C5Hf6N2Ti in #8, point defect Va_N^× (next to 3 Hf and 3 Ti), 42-atom supercell, elemental reference states by PET-OMat-S (machine-learned potential) => defect formation energy 2.7 eV
Cd3S2Se in #71, point defect Va_S^×, 30-atom supercell, elemental reference states by r2SCAN+D3(BJ) (remark: doubtful: it includes the strain energy of another functional's geometry) => defect formation energy 3.0 eV
Co2FeGa in #225 by BEEF-vdW => N(E) within ~0.4 eV of EF 0.424 states/eV per atom, spin polarization ratio near the Fermi energy -1.17 %, maximum spin magnetic moment on a single atom 2.756 μ_B
In3Ni2(11-20) surface in #164, film thickness 4.4 Å by r2SCAN => mean NN distance 2.609 Å, extent of the slab's atomic coordinates along the surface normal 2.762 Å, shortest interatomic distance 2.591 Å
PbSn4S5 in I4, (100) surface, 13.7 Å film by PBEsol => conduction band minimum below the vacuum level 3.8 eV
Pb4SnSe5 in C2/m, (100) surface, 12.4 Å film by HSE06 => ionization energy 4.8 eV
Al2MoTi in #44 by r2SCAN => N(E) within ~0.2 eV of EF 0.658 states/eV per atom, mean Fermi velocity ⟨vF⟩ 2.784 10⁵ m/s
TaWS3Te, sheet by r2SCAN (remark: doubtful) => WF 5.7 eV
BiHf2NaO6 in #146, point defect N_O (2-fold site), substituted fraction x = 1/18 by PBEsol => substitution energy E_sub 5.1 eV
AuNi2Sn4 in #166, point defect Sn_Ni^×, 28-atom supercell, elemental reference states by PBEsol => defect formation energy 2.3 eV
PdTa5(100) surface in #65, film thickness 6.9 Å by EAM (force field) => surface energy 1.8 J m-2
BrHHfS in #160 by MACE-MPA-0+D3(BJ) (machine-learned potential) => E_f -1.4 eV/atom
C3NSc8 in #166, point defect Va_C^×, 24-atom supercell by LDA => N(E) within ~0.4 eV of EF 0.891 states/eV per atom
ordered Ta0.75Nb0.25P in #25, point defect Va_P^× (site 2 of 4), 32-atom supercell by r2SCAN => average outward displacement of the defect's nearest neighbors 0.029 Å, maximum host-atom displacement 0.075 Å
ordered CdSe0.5Te0.5(100) surface in #31, film thickness 6.7 Å by r2SCAN+rVV10 => calculated min. direct gap 1.841 eV
CuPtF6 in R-3, (10-10) surface, 7.2 Å film by r2SCAN+rVV10 => ionization energy 8.4 eV
CaZnGe in P63/mmc, (11-20) surface, 8.5 Å film by BEEF-vdW => conduction band minimum below the vacuum level 3.6 eV
Co2Ni2Pt in #12 by HSEsol => net magnetic moment μ 1.2 Bohr magnetons per atom
B2CrMo2Ni in #30 by r2SCAN => volume per atom 11 Å³ per atom
AuBa2ClO2 in #166 by r2SCAN+D3(BJ) => volume per atom 26 Å³ per atom
PbYbZn(10-10) surface in #186, film thickness 4.1 Å by LDA (remark: 4f levels left out) => calculated bandgap 0.0 eV
Br2S2Zr, sheet by HSE06 => calculated largest Eg near the Fermi energy 2.518 eV, calculated HOMO-LUMO energy gap ΔEHL 2.518 eV
Al12Ru(001) surface in #204, film thickness 7.5 Å by HSE06 (remark: doubtful: it includes the strain energy of another functional's geometry) => surface energy 1.2 J m-2
ordered In0.5Ga0.5As0.5Sb0.5 in #25, point defect As_Ga^× (site 1 of 3), 24-atom supercell, elemental reference states by r2SCAN => defect formation energy 1.7 eV